Q: What does rev-vdW-DF2 give for SiH3F* → SiH2F* + H* on the Ni/Si-terminated NiSi(010) surface (lattice parameters b < a < c) (remark: the barrier may be too low, as DFT didn't follow the whole path)?
A: The Si-H distance in the transition state (breaking bond) is 2.24 Å, the magnitude of the transition state's imaginary frequency (rigid slab) is 452 cm-1, the net Bader charge on the adsorbate in the transition state is -0.05 e and the zero-point correction to the forward barrier is -0.06 eV.